{"formula": "HfGeO4", "sg": "Cmmm, no. 65", "case": "B incorporated on the Ge sublattice (B_Ge), ε_biaxial = -0.8%, strain plane (010) in the ordered-cell basis, doping level 1/4", "xc": "PBEsol", "cell length a [Å]": 6.448, "lattice parameter b [Å]": 6.743, "cell length c [Å]": 3.019, "average bond length at the dopant site (6 nearest neighbors) [Å]": 2.096, "per-atom volume change ΔV/V_0 [%]": 1.605}
{"formula": "InSc2Y3N6", "sg": "P3m1, no. 156", "case": "Zr incorporated on the Sc sublattice (Zr_Sc) (site 1 of 2), 1 of 6 replaced", "xc": "PBEsol", "cell length a [Å]": 3.330, "cell length c [Å]": 16.18, "average bond length at the dopant site (6 nearest neighbors) [Å]": 2.254, "per-atom volume change ΔV/V_0 [%]": 0.140}
{"formula": "YInO3", "sg": "R32", "xc": "r2SCAN", "cell length a [Å]": 5.632, "cell length c [Å]": 15.02}
{"formula": "Al2O3", "sg": "Pnnm", "case": "P substituting for O (2-fold site), 8.33% P", "xc": "PBE", "cell length a [Å]": 4.704, "lattice parameter b [Å]": 9.975, "cell length c [Å]": 3.023, "average bond length at the dopant site (2 nearest neighbors) [Å]": 2.269, "per-atom volume change ΔV/V_0 [%]": 2.622}